Simulation summary

ZnSiO₃ (R3c, #161)
functional: rigid-ion Morse (force field)
arithmetic mean of the Voigt and Reuss shear moduli: 74.98 GPa
VRH Young's modulus: 198.8 GPa
elastic stiffness constant C11: 406.6 GPa
elastic stiffness constant C12: 166.8 GPa
elastic stiffness constant C13: 73.42 GPa
elastic stiffness constant C33: 309.4 GPa

ordered Hf₀.₅Ti₀.₅Nb₂ (C2/m, #12), superlattice period 2 + 2
functional: PET-OMat-S (machine-learned potential)
arithmetic mean of the Voigt and Reuss shear moduli: 24.11 GPa
VRH Young's modulus: 68.23 GPa
Hill-averaged Poisson ratio: 0.415
isotropic aggregate VP: 4.334 km/s
speed of sound (shear waves, polycrystal): 1.654 km/s
Debye characteristic temperature from elastic data: 210.2 K

Fe₂Co₂Ni₃Pd₃ (Pc, #7), superlattice period 2 + 2
functional: SevenNet-l3i5 (machine-learned potential)
arithmetic mean of the Voigt and Reuss shear moduli: 65.60 GPa
VRH Young's modulus: 172.1 GPa
Hill-averaged Poisson ratio: 0.312
isotropic aggregate VP: 5.005 km/s
speed of sound (shear waves, polycrystal): 2.616 km/s
Debye characteristic temperature from elastic data: 374.9 K

Nb4Co6SiGe (P-6m2), 2 + 2 superlattice
functional: MACE-MPA-0 (machine-learned potential)
arithmetic mean of the Voigt and Reuss shear moduli: 94.14 GPa
VRH Young's modulus: 248.2 GPa
Hill-averaged Poisson ratio: 0.318
isotropic aggregate VP: 6.326 km/s
speed of sound (shear waves, polycrystal): 3.267 km/s
Debye characteristic temperature from elastic data: 463.6 K

Sr2SiGeO6 (P4/mmm), 1 + 1 superlattice
functional: SevenNet-l3i5 (machine-learned potential)
arithmetic mean of the Voigt and Reuss shear moduli: 115.5 GPa
VRH Young's modulus: 285.9 GPa
Hill-averaged Poisson ratio: 0.238
isotropic aggregate VP: 7.654 km/s
speed of sound (shear waves, polycrystal): 4.488 km/s
Debye characteristic temperature from elastic data: 670.7 K

BaCaZn₂Bi₂H₂ (Pm, #6), superlattice period 1 + 1
functional: PET-OMAD-S+D3(BJ) (machine-learned potential)
arithmetic mean of the Voigt and Reuss shear moduli: 24.01 GPa
VRH Young's modulus: 61.55 GPa
Hill-averaged Poisson ratio: 0.282
isotropic aggregate VP: 3.295 km/s
speed of sound (shear waves, polycrystal): 1.816 km/s
Debye characteristic temperature from elastic data: 219.2 K

Zr₈Co₂IrPt (P42₁2, #90), superlattice period 2 + 2
functional: PET-OMat-S (machine-learned potential)
arithmetic mean of the Voigt and Reuss shear moduli: 21.03 GPa
VRH Young's modulus: 59.61 GPa
Hill-averaged Poisson ratio: 0.418
isotropic aggregate VP: 4.120 km/s
speed of sound (shear waves, polycrystal): 1.550 km/s
Debye characteristic temperature from elastic data: 194.4 K

Ta₈CuAuGa₂ (P42₁2, #90), superlattice period 2 + 2
functional: MACE-MPA-0 (machine-learned potential)
arithmetic mean of the Voigt and Reuss shear moduli: 55.57 GPa
VRH Young's modulus: 153.0 GPa
Hill-averaged Poisson ratio: 0.377
isotropic aggregate VP: 4.327 km/s
speed of sound (shear waves, polycrystal): 1.924 km/s
Debye characteristic temperature from elastic data: 251.2 K

ordered YSn₀.₅Ge₀.₅ (Amm2, #38), superlattice period 1 + 1
functional: MACE-MPA-0 (machine-learned potential)
arithmetic mean of the Voigt and Reuss shear moduli: 44.19 GPa
VRH Young's modulus: 109.4 GPa
max. Γ phonon freq. (computed cell): 179.5 cm^-1
Hill-averaged Poisson ratio: 0.237
isotropic aggregate VP: 4.612 km/s
speed of sound (shear waves, polycrystal): 2.707 km/s

HfFeIr2Co2Al2 (P-4m2)
functional: MACE-MPA-0 (machine-learned potential)
arithmetic mean of the Voigt and Reuss shear moduli: 72.12 GPa
VRH Young's modulus: 194.1 GPa
elastic stiffness constant C11: 330.5 GPa
elastic stiffness constant C12: 106.0 GPa
elastic stiffness constant C13: 193.7 GPa
elastic stiffness constant C33: 235.7 GPa

ZnHg2TeSe2 (Cmc21)
functional: Stillinger-Weber (force field)
arithmetic mean of the Voigt and Reuss shear moduli: 21.02 GPa
VRH Young's modulus: 55.91 GPa
max. Γ phonon freq. (computed cell): 295.7 cm^-1
Hill-averaged Poisson ratio: 0.330
isotropic aggregate VP: 3.345 km/s
speed of sound (shear waves, polycrystal): 1.684 km/s

La2Pt2CuAuZn4 (P-4m2), 1 + 1 superlattice
functional: PET-OMAD-S (machine-learned potential)
remark: doubtful: it relaxed to a cell whose proportions differ from the given one's by over 8%
arithmetic mean of the Voigt and Reuss shear moduli: 14.93 GPa
VRH Young's modulus: 42.54 GPa
max. Γ phonon freq. (computed cell): 203.0 cm^-1
Hill-averaged Poisson ratio: 0.425
isotropic aggregate VP: 3.296 km/s
speed of sound (shear waves, polycrystal): 1.193 km/s